Computed values

* Ti₃Pb₂O₈ (space group C2/m, monoclinic), wavelength: 365, thickness: 1000, diameter: 30, bias: 2, gap: HSE06, bands: semilocal: AMSET (on r2SCAN's bands) electron drift mobility in the photodiode 13.1 cm²/Vs, hole mobility in the photodiode 41.4 cm²/Vs